Calculated properties

Crystal; System; Method; Remark; Initial-state Ru 3d5/2 chemical shift referenced to Ru bonded to 4 O atoms in the free RuO4 molecule [eV]
bare InP(110); "Ru atom (in O3Ru; bonded to 3 O, and to In of the surface) of reacted RuO4 (split into O3Ru (on In and P) and O (on In and P)), coverage 0.68 per nm²"; r²SCAN ΔSCF on r²SCAN+rVV10 geometries; "not checked against measurements; other products may be lower; less sure for a transition metal in a compound"; -6.27